Formula; Space group; System; Functional; Remark; Result
hexagonal CaAu2 intermetallic; P6/mmm; -; WC; -; D(E) averaged from about 0.2 eV below to about 0.2 eV above E_F 0.302 states/eV per atom
Hf2V3Os; R-3m; -; WC; doubtful: the average over energy may be far from the value at the Fermi level itself, and can even change the other way; D(E) averaged from about 0.2 eV below to about 0.2 eV above E_F 0.911 states/eV per atom
orthorhombic In2B2As3P; Fmm2; -; DFT-PBEsol; -; D(E) averaged from about 0.2 eV below to about 0.2 eV above E_F 0.047 states/eV per atom
tetragonal TiFe2Ga5 intermetallic; I4/mmm; -; DFT-r2SCAN; -; "D(E) averaged from about 0.2 eV below to about 0.2 eV above E_F 0.387 states/eV per atom; spin polarisation near the Fermi level -9.10 %; maximum local spin moment 2.604 μ_B"
trigonal ordered Ti1.5Zr0.5BiP; P3m1; -; DFT-HSE06; -; D(E) averaged from about 0.2 eV below to about 0.2 eV above E_F 0.263 states/eV per atom
La2PdNiBi2; P-6m2; -; DFT (LDA); -; D(E) averaged from about 0.2 eV below to about 0.2 eV above E_F 0.502 states/eV per atom
B11 AuTi; P4/nmm; +1.6% [001] uniaxial strain; SCAN; -; "D(E) averaged from about 0.2 eV below to about 0.2 eV above E_F 0.495 states/eV per atom; average electron speed at the Fermi level 4.258 10⁵ m/s; strain-induced change in total energy 2.227 meV atom⁻¹; uniaxial stress σ (positive in tension) 2.463 GPa"
cubic uranium silicide (USi3); Pm-3m; under biaxial strain of +1.5% in the (001) plane; OFR2; -; "D(E) averaged from about 0.2 eV below to about 0.2 eV above E_F 0.763 states/eV per atom; average electron speed at the Fermi level 4.169 10⁵ m/s; strain-induced change in total energy 5.584 meV atom⁻¹; average in-plane normal stress (+ tensile, − compressive) 3.841 GPa"